Relaxed structures from a DFT study of these cases:
- an O vacancy near the interface of amorphous Al2O3 on amorphous InGa3Zn2O8
- an O vacancy with added 2 H near the interface of amorphous Al2O3 on amorphous InGa3Zn2O8

They can include metastable forms and reference structures, such as a clean host or a free molecule. Learned potentials proposed many of the starting structures, and made any amorphous part.

A periodic cell (Al52Ga30H2In10O157Zn20, charge +4), relaxed in r2SCAN:
271
Lattice="11 0 0 0 11 0 0 0 25.3497" pbc="T T T"
O 7.889 9.459 0.222
Ga 8.304 4.013 0.347
O 0.312 9.969 0.298
O 5.485 7.157 0.382
In 2.51 3.923 0.496
Zn 7.606 0.405 0.693
Zn 3.715 0.707 0.743
Ga 5.526 5.268 0.961
Ga 3.427 7.348 1.015
Ga 9.597 9.159 0.964
O 5.931 3.285 1.216
O 3.676 5.48 1.214
O 8.924 5.57 1.186
O 1.529 7.781 1.246
In 10.991 6.247 1.345
O 3.095 2.33 1.696
O 8.961 2.943 1.71
O 3.32 10.133 1.734
O 0.401 1.064 1.803
Zn 10.888 2.923 1.778
Zn 1.47 9.77 1.927
O 6.26 0.425 2.127
O 8.991 10.633 2.119
O 0.824 4.492 2.34
O 9.835 7.859 2.362
Ga 6.037 2.149 2.63
O 3.971 7.85 2.745
O 6.017 5.601 2.768
Zn 8.283 6.479 2.853
O 7.175 8.087 2.899
Ga 10.295 0.417 3.162
Zn 8.619 3.803 3.386
Ga 5.618 7.342 3.408
In 7.238 10.073 3.404
Ga 2.837 2.039 3.46
Ga 3.841 9.917 3.464
O 0.378 9.886 3.599
Zn 4.775 4.612 3.848
O 4.65 2.577 3.873
O 0.897 6.739 3.869
O 7.248 2.503 3.97
Ga 10.715 8.148 3.962
O 2.841 0.383 4.139
Ga 1.307 4.836 4.094
Zn 2.756 7.196 4.221
O 9.991 1.88 4.268
O 5.404 9.849 4.412
O 8.627 5.35 4.455
O 1.782 2.982 4.584
O 3.124 5.295 4.633
O 8.571 10.733 4.883
O 2.913 8.951 4.986
Ga 8.291 1.575 5.191
O 5.174 7.304 5.191
Zn 1.585 10.42 5.163
Ga 5.447 2.513 5.593
O 5.834 4.318 5.605
O 9.992 8.029 5.616
Zn 10.694 2.879 5.811
O 0.485 4.679 5.802
Ga 4.554 8.916 5.981
O 6.666 1.281 6.241
Zn 4.628 5.872 6.286
In 7.688 5.026 6.408
Zn 10.635 6.276 6.408
O 8.757 2.951 6.464
In 2.363 3.748 6.57
In 8.957 9.568 6.591
O 0.424 10.311 6.634
O 4.036 2.423 6.79
O 4.437 10.506 7.022
O 6.903 9.154 7.086
O 0.862 2.363 7.377
Ga 6.229 10.83 7.359
O 1.104 6.995 7.514
O 9.106 6.006 7.596
O 6.141 6.072 7.593
Ga 0.66 8.716 7.617
O 3.518 5.082 7.677
O 3.996 8.092 7.712
Zn 1.423 0.49 7.873
O 8.669 0.176 8.001
In 7.896 2.132 8.28
O 9.908 8.814 8.429
Ga 4.379 1.816 8.496
Zn 2.722 6.716 8.617
O 6.959 3.966 8.705
In 5.933 7.861 8.652
Ga 3.679 9.847 8.704
O 6.062 1.067 8.8
Ga 5.221 4.818 8.768
O 1.838 9.501 8.765
O 3.043 0.718 9.018
Ga 9.22 7.173 9.021
Ga 0.173 2.587 9.106
O 9.439 2.943 9.537
O 0.088 0.752 9.584
O 4.386 3.288 9.635
Ga 9.463 10.605 9.63
O 1.374 3.834 9.731
O 5.249 9.588 9.69
O 4.611 6.283 9.828
O 7.636 7.683 9.827
Zn 8.378 4.631 9.907
O 9.705 6.016 10.389
Zn 1.148 10.355 10.427
O 1.889 6.779 10.599
Zn 6.314 10.964 10.563
O 8.204 0.494 10.71
Ga 2.867 3.263 10.656
O 10.376 9.529 10.924
In 0.505 5.303 11.139
O 2.69 9.681 11.245
Ga 4.182 6.049 11.594
Zn 7.329 7.029 11.554
In 9.12 2.191 11.65
O 7.902 3.905 11.677
O 2.644 1.838 11.816
Ga 2.119 8.094 11.869
O 10.942 3.373 12.003
O 3.087 4.587 11.983
Zn 3.613 0.008 12.248
O 5.944 5.871 12.164
O 5.449 0.396 12.252
Ga 10.015 8.838 12.536
Al 6.657 4.394 12.756
O 3.627 7.419 12.762
O 8.345 7.984 12.834
O 10.377 0.928 12.889
Ga 1.153 1.362 12.877
O 0.671 8.111 13.078
O 5.448 3.204 13.192
Zn 3.519 3.287 13.396
O 0.251 5.564 13.43
Ga 6.181 1.496 13.486
O 8.014 1.864 13.592
O 2.082 10.946 13.577
Al 0.213 3.866 13.665
O 1.561 2.764 14.105
Ga 9.062 0.426 14.211
O 9.668 9.637 14.164
O 7.306 5.146 14.292
H 9.063 2.893 14.389
Ga 7.626 8.726 14.373
Al 0.581 6.947 14.456
Al 3.741 7.453 14.523
O 7.224 10.546 14.529
H 8.209 4.974 14.592
O 9.913 3.3 14.698
O 6.184 7.683 15.034
O 4.439 5.87 15.058
O 2.177 6.661 15.11
O 3.416 9.116 15.157
Al 2.184 10.476 15.232
O 5.484 1.446 15.253
Al 6.126 5.849 15.513
O 3.489 3.539 15.62
O 10.478 7.509 15.728
Al 1.943 2.664 15.935
Al 2.952 5.266 15.904
Al 10.102 9.421 15.924
Al 6.395 0.138 16.012
O 9.53 0.259 16.04
O 2.449 1.008 16.105
O 0.919 4.169 16.105
O 0.838 9.788 16.14
O 8.337 8.564 16.236
Al 4.975 2.778 16.314
Al 10.168 3.792 16.435
O 6.081 4.147 16.467
O 9.124 5.202 16.462
O 5.666 9.737 16.641
Al 9.089 6.949 16.714
O 8.619 2.844 16.813
Al 4.071 9.181 16.81
Al 6.499 8.194 16.889
O 7.078 6.417 17.02
Al 7.666 4.277 17.22
Al 8.675 1.181 17.298
O 4.467 7.567 17.281
O 7.065 0.714 17.477
O 2.854 5.35 17.661
O 3.031 10.198 17.658
O 4.5 1.956 17.802
O 1.809 2.601 17.891
Al 1.305 9.656 17.905
Al 2.862 0.987 18.036
O 1.722 7.944 18.249
O 10.565 3.518 18.261
Al 3.201 6.97 18.348
Al 1.471 4.392 18.368
O 10.528 9.184 18.359
O 0.343 5.751 18.599
O 9.226 6.882 18.562
O 6.949 8.362 18.596
O 1.146 0.309 18.679
O 9.671 0.935 18.698
Al 0.204 1.891 18.746
O 7.914 4.778 18.891
Al 7.39 6.645 18.908
Al 9.739 5.02 19.046
Al 0.077 7.48 18.964
Al 5.143 1.617 19.425
Al 9.69 10.322 19.48
O 3.541 0.821 19.821
O 4.781 9.189 19.778
Al 6.501 9.667 19.778
O 3.654 6.749 20.012
O 6.145 6.284 20.104
O 6.082 2.943 20.229
O 2.028 4.299 20.161
O 8.207 9.979 20.233
O 6.185 0.479 20.269
O 0.664 1.958 20.426
O 2.051 9.654 20.518
Al 1.146 0.198 20.595
O 0.251 7.47 20.722
Al 6.103 4.641 20.777
O 9.904 4.859 20.759
Al 3.745 10.177 20.805
Al 5.077 7.659 20.931
Al 3.028 5.502 21.02
O 10.561 10.489 20.952
Al 1.471 3.11 21.382
O 6.507 8.707 21.439
Al 6.85 1.714 21.529
O 4.433 4.564 21.546
Al 1.761 8.195 21.634
Al 0.162 5.884 21.688
O 8.461 2.474 21.989
O 3.633 8.499 21.959
Al 7.858 9.677 21.959
O 7.285 4.935 22.111
O 1.911 6.349 22.068
Al 8.967 4.328 22.204
O 4.123 0.03 22.438
O 1.267 0.35 22.367
O 2.799 2.483 22.377
O 0.544 4.094 22.473
O 7.169 0.187 22.703
Al 10.777 10.286 22.736
O 5.787 2.438 22.843
Al 4.275 3.325 22.772
O 5.202 6.734 22.8
O 9.85 6.045 22.9
O 9.261 9.147 22.861
Al 2.695 0.846 23.134
O 0.889 8.847 23.108
Al 6.627 5.926 23.436
Al 4.293 8.07 23.539
Al 5.551 10.933 23.515
Al 8.877 1.862 23.622
Al 9.348 7.54 23.651
O 10.164 0.669 23.944
O 9.374 3.695 24.004
O 7.645 7.234 24.034
O 5.519 9.258 24.107
Al 0.141 4.073 24.164
O 4.194 3.566 24.495
O 2.958 8.018 24.655
O 2.254 0.618 24.779
Al 5.842 2.656 24.795
O 6.681 4.708 24.785
O 5.237 0.942 24.916
O 7.645 2.019 24.893
Al 1.134 8.422 24.853
O 0.991 5.289 25.06
O 10.354 7.754 25.076
Al 6.67 8.31 25.089
O 0.655 2.701 25.152
Al 0.553 0.838 25.313

A periodic cell (Al52Ga30H2In10O157Zn20, charge +4), relaxed in r2SCAN:
271
Lattice="11 0 0 0 11 0 0 0 25.3497" pbc="T T T"
O 7.885 9.43 0.215
Ga 8.281 3.995 0.348
O 0.291 9.941 0.302
O 5.457 7.137 0.352
In 2.48 3.898 0.515
Zn 7.627 0.378 0.68
Zn 3.682 0.679 0.734
Ga 5.501 5.234 0.936
Ga 3.417 7.328 0.983
Ga 9.589 9.11 0.974
O 5.939 3.253 1.208
O 3.657 5.461 1.204
O 8.93 5.543 1.166
O 1.523 7.755 1.215
In 10.996 6.217 1.34
O 3.084 2.298 1.687
O 8.936 2.901 1.695
O 3.307 10.088 1.704
O 0.398 1.024 1.82
Zn 10.862 2.878 1.802
Zn 1.458 9.712 1.927
O 6.28 0.38 2.11
O 9.008 10.599 2.109
O 0.818 4.449 2.326
O 9.853 7.813 2.379
Ga 6.063 2.104 2.613
O 6.032 5.565 2.726
O 3.991 7.82 2.709
O 7.21 8.052 2.836
Zn 8.299 6.419 2.855
Ga 10.305 0.357 3.188
Ga 5.651 7.314 3.339
Zn 8.618 3.729 3.393
Ga 3.877 9.872 3.416
In 7.291 10.036 3.388
Ga 2.857 2.01 3.456
O 0.381 9.811 3.608
O 4.674 2.556 3.845
Zn 4.822 4.583 3.847
O 0.963 6.704 3.795
O 7.267 2.415 3.98
Ga 10.731 8.05 4
O 2.886 0.341 4.116
Ga 1.299 4.824 4.082
Zn 2.816 7.134 4.203
O 10.009 1.853 4.259
O 5.451 9.784 4.35
O 8.656 5.282 4.438
O 1.773 2.955 4.553
O 3.15 5.233 4.635
O 8.662 10.659 4.869
O 2.981 8.891 4.956
O 5.242 7.241 5.129
Zn 1.639 10.324 5.101
Ga 8.344 1.504 5.228
Ga 5.54 2.472 5.539
O 5.929 4.278 5.578
O 10.05 7.896 5.67
Zn 10.714 2.901 5.781
O 0.525 4.695 5.82
Ga 4.648 8.857 5.907
O 6.701 1.188 6.173
Zn 4.769 5.824 6.273
In 7.794 4.947 6.444
O 8.815 2.846 6.514
In 2.445 3.757 6.484
In 9.062 9.491 6.596
O 0.532 10.203 6.617
O 4.088 2.387 6.707
Zn 10.642 6.191 6.704
O 4.54 10.449 6.939
O 7.014 9.107 7.098
O 0.937 2.346 7.303
Ga 6.327 10.789 7.329
O 3.636 5.012 7.641
O 6.23 6.038 7.597
O 1.22 6.936 7.617
O 4.142 8.03 7.637
Zn 1.513 0.491 7.652
Ga 0.801 8.672 7.702
O 9.136 5.761 7.814
O 8.741 0.152 7.967
Ga 4.441 1.827 8.413
In 7.985 2.103 8.437
O 10.042 8.821 8.406
Zn 2.914 6.672 8.546
In 6.085 7.82 8.638
Ga 3.811 9.752 8.567
O 6.086 1.036 8.742
O 6.997 3.908 8.682
O 3.091 0.687 8.844
Ga 5.308 4.776 8.777
O 2.001 9.442 8.822
Ga 0.244 2.562 9.012
O 0.173 0.733 9.519
O 9.599 3.101 9.551
O 4.456 3.226 9.633
Zn 8.563 4.922 9.585
O 5.338 9.563 9.64
Ga 9.547 10.747 9.636
O 1.498 3.734 9.689
Ga 9.445 7.71 9.73
O 4.638 6.252 9.797
O 7.639 7.508 9.988
Zn 1.781 10.939 10.252
Zn 6.332 0.047 10.518
O 8.235 0.813 10.511
O 9.935 6.184 10.571
Ga 2.975 3.168 10.688
O 2.085 6.734 10.715
In 0.684 5.214 10.934
O 9.853 9.292 10.852
O 2.641 9.707 11.361
O 2.498 1.572 11.466
Ga 4.02 6.117 11.539
O 7.94 4.2 11.559
In 9.143 2.473 11.654
Zn 7.152 7.044 11.739
Ga 2.02 8.147 11.922
O 3.095 4.514 11.986
O 5.464 0.386 12.208
O 10.957 3.708 12.199
O 5.757 5.874 12.241
Zn 3.702 10.861 12.427
Ga 9.834 8.992 12.635
O 10.502 1.072 12.673
Al 6.637 4.414 12.675
Ga 1.276 1.383 12.836
O 3.552 7.479 12.801
O 0.47 8.057 13.037
O 8.202 8.059 12.996
O 5.532 3.13 13.12
H 10.105 5.724 13.189
Ga 6.265 1.374 13.534
O 8.049 1.858 13.457
Zn 3.727 3.537 13.578
O 2.128 10.981 13.643
Al 0.317 3.838 13.932
O 10.731 5.591 13.918
O 1.813 2.8 13.968
O 9.663 9.994 14.124
Ga 9.447 0.968 14.299
O 7.21 5.213 14.253
Ga 7.319 8.862 14.392
O 6.875 10.61 14.536
H 8.065 4.968 14.639
Al 0.467 7.117 14.57
Al 3.767 7.494 14.552
O 10.34 2.695 14.923
O 4.284 5.82 15.031
O 5.892 7.714 15.027
O 2.076 6.737 15.072
O 3.347 9.138 15.219
O 5.433 1.537 15.286
Al 2.137 10.504 15.299
Al 5.983 5.843 15.472
O 3.464 3.573 15.683
O 0.977 4.291 15.819
O 10.351 7.699 15.773
Al 1.92 2.68 15.873
Al 2.741 5.276 15.885
Al 9.943 9.573 15.863
Al 6.259 0.199 16.09
O 9.341 0.313 16.111
O 2.401 1.043 16.136
O 8.148 8.612 16.145
O 0.714 9.883 16.141
O 9.104 5.205 16.312
Al 4.929 2.828 16.367
Al 10.094 3.716 16.367
O 6.008 4.215 16.463
Al 8.959 6.983 16.633
O 8.494 2.887 16.776
O 5.58 9.777 16.762
O 7.046 6.439 16.943
Al 6.367 8.195 16.916
Al 3.988 9.199 16.872
Al 7.617 4.357 17.148
O 4.416 7.574 17.306
Al 8.528 1.257 17.362
O 6.909 0.808 17.571
O 2.765 5.381 17.653
O 2.925 10.23 17.664
O 4.415 2.007 17.834
O 1.727 2.681 17.842
Al 1.198 9.693 17.901
Al 2.793 1.032 18.042
O 10.504 3.549 18.161
O 1.653 7.969 18.214
Al 3.128 6.981 18.354
O 10.47 9.223 18.418
Al 1.483 4.416 18.474
O 9.194 6.886 18.476
O 0.325 5.751 18.642
O 6.906 8.343 18.598
O 1.068 0.363 18.666
O 9.573 1.001 18.732
Al 0.124 1.93 18.72
O 7.89 4.811 18.827
Al 7.362 6.641 18.898
Al 0.011 7.502 18.949
Al 9.705 5.027 19.01
Al 5.12 1.609 19.412
Al 9.629 10.374 19.497
O 3.49 0.831 19.816
O 4.725 9.189 19.756
Al 6.448 9.666 19.775
O 3.604 6.74 20.009
O 6.105 6.266 20.083
O 6.059 2.938 20.225
O 2.029 4.294 20.207
O 8.151 9.98 20.227
O 6.122 0.466 20.294
O 0.619 2.009 20.395
O 1.99 9.678 20.509
Al 1.092 0.235 20.585
O 9.858 4.851 20.728
O 0.198 7.481 20.711
Al 6.06 4.632 20.784
Al 3.694 10.185 20.791
Al 5.036 7.654 20.913
O 10.5 10.547 20.964
Al 3.006 5.517 21.065
Al 1.437 3.1 21.412
O 6.459 8.701 21.421
Al 6.816 1.704 21.532
O 4.403 4.56 21.567
Al 1.707 8.211 21.622
Al 0.11 5.889 21.669
O 3.588 8.499 21.935
O 8.431 2.464 21.985
Al 7.815 9.665 21.954
O 7.251 4.928 22.102
O 1.854 6.363 22.069
Al 8.938 4.324 22.198
O 4.08 0.02 22.433
O 1.222 0.395 22.352
O 2.768 2.487 22.402
O 0.488 4.092 22.469
O 7.133 0.173 22.698
Al 10.736 10.302 22.737
O 5.757 2.425 22.843
Al 4.25 3.317 22.791
O 5.167 6.733 22.772
O 9.228 9.138 22.844
O 9.795 6.043 22.871
Al 2.66 0.837 23.137
O 0.859 8.874 23.098
Al 6.59 5.921 23.429
Al 4.265 8.074 23.514
Al 5.516 10.925 23.506
Al 8.854 1.855 23.618
Al 9.312 7.534 23.643
O 10.131 0.653 23.953
O 9.346 3.682 24
O 7.609 7.229 24.017
O 5.496 9.249 24.094
Al 0.114 4.042 24.171
O 4.18 3.557 24.511
O 2.933 8.005 24.625
O 2.219 0.583 24.774
Al 5.822 2.627 24.797
O 6.66 4.697 24.773
Al 1.112 8.414 24.837
O 5.196 0.927 24.905
O 7.619 1.989 24.88
O 0.979 5.26 25.047
O 10.336 7.73 25.06
Al 6.645 8.301 25.085
O 0.626 2.669 25.157
Al 0.527 0.807 25.331

A periodic cell (Al52Ga30H2In10O157Zn20, charge +4), relaxed in r2SCAN:
271
Lattice="11 0 0 0 11 0 0 0 25.3497" pbc="T T T"
O 7.91 9.387 0.197
Ga 8.309 3.911 0.285
O 0.314 9.884 0.284
O 5.497 7.086 0.37
In 2.526 3.85 0.454
Zn 7.624 0.338 0.688
Zn 3.697 0.625 0.731
Ga 5.538 5.194 0.936
Ga 9.614 9.082 0.934
Ga 3.437 7.275 1.008
O 8.937 5.478 1.087
O 5.949 3.215 1.197
O 3.686 5.404 1.185
O 1.538 7.701 1.21
In 0 6.17 1.278
O 8.999 2.825 1.627
O 3.086 2.255 1.669
Zn 10.928 2.853 1.727
O 3.325 10.041 1.721
O 0.415 0.988 1.794
Zn 1.474 9.656 1.92
O 6.299 0.358 2.134
O 9.022 10.558 2.117
O 0.821 4.44 2.293
O 9.855 7.774 2.311
Ga 6.059 2.086 2.621
O 6.028 5.533 2.743
Zn 8.28 6.385 2.73
O 3.983 7.758 2.748
O 7.207 8.018 2.834
Ga 10.315 0.363 3.169
Zn 8.689 3.632 3.318
Ga 2.846 1.988 3.445
Ga 5.653 7.285 3.373
Ga 3.889 9.846 3.44
In 7.313 9.999 3.401
O 0.383 9.801 3.592
O 4.662 2.546 3.842
O 0.939 6.702 3.817
Zn 4.781 4.583 3.855
Ga 10.691 8.048 3.945
O 7.269 2.425 3.976
Ga 1.283 4.808 4.048
O 2.893 0.321 4.119
O 9.975 1.843 4.271
O 8.696 5.24 4.282
Zn 2.776 7.131 4.27
O 5.471 9.733 4.354
O 1.765 2.948 4.532
O 3.124 5.226 4.659
O 8.623 10.66 4.925
O 3.019 8.88 4.991
Zn 1.643 10.286 5.098
O 5.308 7.204 5.185
Ga 8.291 1.496 5.25
Ga 5.483 2.453 5.55
O 5.887 4.268 5.593
O 9.931 7.933 5.574
Zn 10.657 2.923 5.787
O 0.491 4.69 5.772
Ga 4.702 8.838 5.939
O 6.644 1.179 6.188
In 7.781 4.998 6.185
Zn 4.779 5.837 6.374
O 8.734 2.86 6.538
In 2.412 3.832 6.478
Zn 10.671 6.291 6.544
In 9.021 9.493 6.644
O 0.537 10.229 6.627
O 4.02 2.416 6.701
O 4.536 10.441 6.947
O 6.982 9.106 7.17
O 0.877 2.418 7.316
O 1.296 7.009 7.352
Ga 6.313 10.803 7.413
O 9.126 5.738 7.522
Zn 1.458 0.578 7.596
O 3.61 5.046 7.704
O 6.269 5.962 7.689
O 4.163 8.005 7.689
Ga 0.816 8.693 7.707
O 8.643 0.182 8.091
O 10.05 8.734 8.341
Ga 4.354 1.86 8.41
In 7.916 2.213 8.502
Zn 2.825 6.683 8.568
Ga 3.782 9.753 8.554
In 6.055 7.803 8.743
O 3.017 0.69 8.792
O 6.024 1.122 8.757
Ga 5.324 4.787 8.91
O 1.996 9.391 8.893
Ga 0.21 2.639 9.04
O 7.002 3.956 9.194
Zn 8.6 5.094 9.247
O 0.123 0.821 9.545
O 4.382 3.239 9.639
O 9.581 3.24 9.596
O 5.313 9.648 9.635
O 1.475 3.818 9.67
Ga 9.371 7.88 9.775
Ga 9.45 10.98 9.782
O 4.689 6.262 9.924
O 7.605 7.531 10.082
Zn 1.749 10.99 10.218
O 9.807 6.225 10.421
O 1.818 6.831 10.423
Zn 6.213 0.166 10.558
O 8.138 1.055 10.61
Ga 2.913 3.255 10.713
In 0.556 5.282 10.872
O 9.76 9.448 10.85
O 2.512 9.787 11.43
O 2.461 1.625 11.458
In 9.07 2.731 11.732
Ga 4.279 6.07 11.694
Ga 1.933 8.135 11.687
Zn 7.592 6.606 11.787
O 3.133 4.589 12.006
O 0.043 3.721 12.136
O 5.395 0.435 12.286
O 8.192 4.6 12.273
O 5.892 5.938 12.528
Zn 3.63 10.885 12.488
O 10.428 1.171 12.632
O 3.413 7.451 12.647
Ga 9.797 9.079 12.644
Ga 1.222 1.41 12.814
O 0.378 8.044 12.888
O 8.248 8.086 13.042
O 5.553 3.191 13.189
Al 6.715 4.532 13.246
H 9.692 5.457 13.351
Ga 6.222 1.425 13.602
O 8.002 2 13.584
Zn 3.718 3.519 13.564
O 2.065 0.052 13.713
Al 0.332 3.876 13.873
O 10.527 5.537 13.869
O 1.805 2.814 13.956
O 9.658 10.107 14.138
Ga 9.442 1.036 14.287
Al 0.242 7.092 14.404
Al 3.389 7.514 14.386
Ga 7.333 8.945 14.395
O 6.856 10.708 14.617
O 10.345 2.746 14.88
O 7.058 5.116 14.868
O 1.851 6.71 14.921
O 4.133 6.039 15.03
O 3.31 9.133 15.123
O 5.995 7.898 15.178
O 5.537 1.721 15.408
H 7.933 2.768 15.375
Al 2.108 10.546 15.371
O 3.416 3.662 15.648
Al 5.781 6.099 15.64
O 10.301 7.778 15.681
O 0.957 4.34 15.761
Al 2.64 5.345 15.845
Al 1.904 2.719 15.867
Al 9.889 9.686 15.891
O 9.235 0.486 16.137
Al 6.349 0.371 16.212
O 2.411 1.099 16.184
O 8.225 8.798 16.237
O 0.653 9.955 16.176
O 8.165 2.99 16.302
Al 10.179 3.846 16.264
O 9.252 5.295 16.433
Al 4.878 3.017 16.451
Al 7.498 4.661 16.748
Al 9.003 7.062 16.659
Al 4.105 9.182 16.711
O 5.703 4.503 16.806
O 5.637 9.948 16.901
O 7.147 6.583 16.976
Al 6.53 8.374 16.97
O 4.521 7.607 17.309
Al 8.607 1.55 17.464
O 2.931 10.133 17.494
O 2.814 5.446 17.614
O 6.91 1.123 17.741
O 4.365 2.054 17.826
O 1.563 2.791 17.813
O 10.002 3.143 17.932
Al 1.214 9.612 17.896
Al 2.891 0.923 18.039
O 1.668 7.866 18.179
Al 3.236 7.024 18.36
O 10.523 9.129 18.438
Al 1.687 4.44 18.524
O 0.272 5.473 18.511
O 9.251 6.857 18.512
O 1.163 0.325 18.635
O 7.824 4.77 18.615
O 9.599 0.841 18.739
Al 0.122 1.849 18.658
O 6.998 8.362 18.66
Al 9.6 4.862 18.871
Al 7.395 6.607 18.871
Al 0.032 7.345 18.9
Al 5.422 1.506 19.18
Al 9.642 10.245 19.509
O 3.673 0.69 19.7
O 4.788 9.087 19.795
Al 6.501 9.588 19.877
O 3.643 6.688 20.017
O 6.164 6.236 20.086
O 6.18 2.848 20.179
O 2.113 4.265 20.235
O 6.208 0.375 20.304
O 0.648 1.964 20.332
O 8.207 9.883 20.322
O 2.05 9.622 20.477
Al 1.117 0.17 20.551
O 9.849 4.735 20.617
O 0.305 7.33 20.639
Al 6.136 4.555 20.691
Al 3.759 10.149 20.753
Al 5.082 7.589 20.947
O 10.561 10.447 20.947
Al 3.091 5.477 21.115
Al 1.475 3.024 21.377
Al 6.85 1.636 21.507
O 4.491 4.482 21.52
O 6.485 8.644 21.508
Al 0.151 5.773 21.606
Al 1.769 8.132 21.602
O 8.472 2.374 21.953
O 3.613 8.426 21.95
Al 7.857 9.594 22.031
Al 8.973 4.224 22.127
O 7.289 4.845 22.059
O 1.893 6.277 22.096
O 1.255 0.362 22.316
O 2.808 2.424 22.362
O 0.486 4.008 22.407
O 4.12 10.96 22.419
O 7.192 0.119 22.746
Al 4.306 3.236 22.734
Al 10.787 10.234 22.719
O 5.796 2.333 22.826
O 9.824 5.962 22.791
O 5.183 6.657 22.777
O 9.292 9.061 22.865
Al 2.697 0.776 23.113
O 0.918 8.818 23.071
Al 6.628 5.838 23.386
Al 4.295 8.014 23.525
Al 5.548 10.873 23.51
Al 8.859 1.759 23.588
Al 9.354 7.434 23.611
O 10.163 0.585 23.931
O 9.373 3.605 23.956
O 7.642 7.155 23.995
Al 0.135 3.971 24.121
O 5.522 9.193 24.106
O 4.202 3.487 24.458
O 2.969 7.948 24.642
O 2.247 0.508 24.75
O 6.671 4.627 24.742
Al 5.841 2.581 24.782
Al 1.15 8.352 24.815
O 5.223 0.873 24.914
O 7.64 1.946 24.87
O 1 5.189 25
O 10.384 7.657 25.019
O 0.672 2.606 25.106
Al 6.682 8.235 25.073
Al 0.554 0.749 25.3
